Computed values

| Formula | System | Functional | Remark | a_iso(¹¹⁵In) [MHz] | Principal hyperfine parameter A_ii of ¹¹⁵In (smallest in magnitude) [MHz] | Intermediate-magnitude principal value of the ¹¹⁵In hyperfine tensor [MHz] | Principal hyperfine parameter A_ii of ¹¹⁵In (largest in magnitude) [MHz] |
|---|---|---|---|---|---|---|---|
| amorphous oxide with a metal composition of In:Ga:Zn = 3:1:1 | In atom (neighbours O at 2.04, 2.07, 2.12 and 2.14 Å; nearest metal In at 3.26 Å; 2.08 Å from the defect) with the most spin in its sphere at an O vacancy (charge +1; the missing O was bonded to 3 In; nearest metals In at 2.1 Å, In at 2.1 Å, In at 2.1 Å, Ga at 3.5 Å and In at 3.8 Å) | r2SCAN meta-GGA | not checked against measurements; a learned potential made the glass; this method's Ga and In couplings were 30 to 70% too small in two measured radicals; the isotropic part lacks core polarization; this form is never the stable one in HSE06 | 1172 | 1126 | 1134 | 1255 |
| InGaZnO₄ with an amorphous structure | In atom (neighbours O at 2.09, 2.17, 2.25, 2.26 and 2.50 Å; nearest metal Zn at 3.22 Å; 2.15 Å from the defect) with the most spin in its sphere at an O vacancy holding one H (charge 0; as H on metal; the missing O was bonded to 2 In, 1 Ga and 1 Zn; nearest metals In at 1.9 Å, In at 2.1 Å, Zn at 2.2 Å, Ga at 3.3 Å and Ga at 3.4 Å) | r2SCAN meta-GGA | not checked against measurements; a learned potential made the glass; it may ionize in a larger cell; this method's Ga and In couplings were 30 to 70% too small in two measured radicals; the isotropic part lacks core polarization; this form is never the stable one in HSE06 | 3571 | 3493 | 3494 | 3725 |